DFT results

Task: estimate the rev-vdW-DF2 result for Sb in place of one Zr atom 1.1 Å below the Si-terminated ZrSi2(021) surface (axes c < a < b, Sb relaxes off the site) (remark: this method missed its lab check on pure metals).
Answer: E<sub>subst</sub> for Sb replacing Zr, with μ(Sb) = E(SbH<sub>3</sub>, gas) − (3/2)E(H<sub>2</sub>, gas) and μ(Zr) = E(solid Zr) per atom 1.43 eV

Task: estimate the r2SCAN+rVV10 on rescaled rev-vdW-DF2 geometries result for one Ru atom in Rh(100) (substitutional site, top surface layer) (remark: the same calculation in rev-vdW-DF2 missed its lab check on pure metals).
Answer: substitution energy E<sub>sub</sub> (Ru on the Rh site, elemental solid reference states) 0.47 eV and seg. energy (ref. like site at depth 3.7 Å, negative favors this site) 0.39 eV

Task: estimate the r2SCAN+rVV10 on rescaled rev-vdW-DF2 geometries result for Ru in place of one Si atom 4.5 Å below the Si-terminated hexagonal MoSi2(10-11) surface (remark: the same calculation in rev-vdW-DF2 missed its lab check on pure metals).
Answer: substitution energy E<sub>sub</sub> (Ru on the Si site, elemental solid reference states) 2.29 eV

Q: What does RPBE on rescaled rev-vdW-DF2 geometries give for the Ru(10-11) slab with a single Br-for-Ru substitution at 4.4 Å depth (remark: the same calculation in rev-vdW-DF2 missed its lab check on pure metals)?
A: The substitutional formation energy E<sub>f</sub> (μ_Br from gaseous HBr minus 1/2 H<sub>2</sub>, μ_Ru from bulk solid Ru) is 4.74 eV.

Q: What does r2SCAN+rVV10 on rescaled rev-vdW-DF2 geometries give for Si in place of one Ru atom 4.2 Å below the Ru/Si-terminated CsCl-type RuSi(110) surface (remark: the same calculation in rev-vdW-DF2 missed its lab check on pure metals)?
A: The substitution energy E<sub>sub</sub> (Si on the Ru site, elemental solid reference states) is 3.84 eV.

Q: What does RPBE on rescaled rev-vdW-DF2 geometries give for Cl_Si defect 0.5 Å beneath the Si/Ti-terminated (131) surface of C54 TiSi<sub>2</sub> (unit cell with a < b < c, Cl leaves the site during geometry optimization) (remark: the same calculation in rev-vdW-DF2 missed its lab check on pure metals; metastable, as the impurity lies lower away from the site)?
A: The substitutional formation energy E<sub>f</sub> (μ_Cl from gaseous HCl minus 1/2 H<sub>2</sub>, μ_Si from bulk solid Si) is 0.65 eV and the seg. energy (ref. like site at depth 4.6 Å, negative favors this site) is -1.64 eV.

Task: estimate the rev-vdW-DF2 result for the (112) slab of tetragonal WSi<sub>2</sub> with one Cu atom substituted at the W site 5.1 Å below its Si-terminated surface (remark: this method missed its lab check on pure metals).
Answer: substitution energy E<sub>sub</sub> (Cu on the W site, elemental solid reference states) 2.33 eV

Q: What does BEEF-vdW on rescaled rev-vdW-DF2 geometries give for Cl_Si in NiSi(010) (Ni/Si-terminated, site depth 3.3 Å) (indices refer to a cell with b < a < c) (remark: the same calculation in rev-vdW-DF2 missed its lab check on pure metals)?
A: The substitutional formation energy E<sub>f</sub> (μ_Cl from gaseous HCl minus 1/2 H<sub>2</sub>, μ_Si from bulk solid Si) is 3.21 eV and the seg. energy (ref. like site at depth 5.0 Å, negative favors this site) is 0.00 eV.

Q: What does PBEsol on r2SCAN geometries give for substitutional iridium on an tantalum site in a-Ta<sub>50</sub>N<sub>32</sub>O<sub>18</sub> (mean of the per-site values) (remark: not checked against measurements; a learned potential made the glass)?
A: The substitution energy with bulk Ir and bulk Ta as reference states is 1.53 eV.

Q: What does rev-vdW-DF2 give for one As-for-Si substitution 4.1 Å deep in NbSi<sub>2</sub>(10-12) with Si termination (remark: this method missed its lab check on pure metals)?
A: The E<sub>subst</sub> for As replacing Si, with μ(As) = E(AsH<sub>3</sub>, gas) − (3/2)E(H<sub>2</sub>, gas) and μ(Si) = E(solid Si) per atom is -0.57 eV.

Task: estimate the r2SCAN+rVV10 on rescaled rev-vdW-DF2 geometries result for the RuAl(100) slab with one P atom substituted at the Ru site 1.3 Å below its Al-terminated surface (remark: the same calculation in rev-vdW-DF2 missed its lab check on pure metals; run without spin, though it may be magnetic; metastable, as the impurity lies over 1 eV lower away from the site).
Answer: E<sub>subst</sub> for P replacing Ru, with μ(P) = E(PH<sub>3</sub>, gas) − (3/2)E(H<sub>2</sub>, gas) and μ(Ru) = E(solid Ru) per atom 1.63 eV and seg. energy (ref. like site at depth 4.3 Å, negative favors this site) 0.76 eV

Task: estimate the r2SCAN+rVV10 on rescaled rev-vdW-DF2 geometries result for stepped Ir(211) with one Ir atom at a depth of 4.6 Å replaced by Ru (remark: the same calculation in rev-vdW-DF2 missed its lab check on pure metals).
Answer: substitution energy E<sub>sub</sub> (Ru on the Ir site, elemental solid reference states) -0.18 eV

Q: What does r2SCAN+rVV10 on rescaled rev-vdW-DF2 geometries give for the Cu(111) slab with a single O-for-Cu substitution at 2.1 Å depth (structural relaxation displaces oxygen from the site) (remark: the same calculation in rev-vdW-DF2 missed its lab check on pure metals)?
A: The O_Cu defect formation energy with chemical potentials from gas-phase H<sub>2</sub>O minus H<sub>2</sub> for O and the elemental solid for Cu is 2.57 eV and the seg. energy (ref. like site at depth 4.1 Å, negative favors this site) is -0.09 eV.

Task: estimate the RPBE on rescaled rev-vdW-DF2 geometries result for Ru in place of one Mo atom 0.7 Å below the Mo(111) surface (remark: the same calculation in rev-vdW-DF2 missed its lab check on pure metals).
Answer: substitution energy E<sub>sub</sub> (Ru on the Mo site, elemental solid reference states) 0.04 eV and seg. energy (ref. like site at depth 5.2 Å, negative favors this site) -0.51 eV

Q: What does BEEF-vdW on rescaled rev-vdW-DF2 geometries give for Sn_Al in CuAl<sub>2</sub>(001) (θ phase, Al termination, depth 4.7 Å) (remark: the same calculation in rev-vdW-DF2 missed its lab check on pure metals)?
A: The impurity formation energy E<sub>form</sub> for Sn in place of Al, relative to the elemental solids α-Sn and Al is 0.80 eV.

Q: What does rev-vdW-DF2 give for the Al(111) slab with a single Mn-for-Al substitution at 4.7 Å depth (remark: this method missed its lab check on pure metals)?
A: The energy of substituting a free manganese atom for aluminum, with the removed atom going to solid aluminum is -4.28 eV.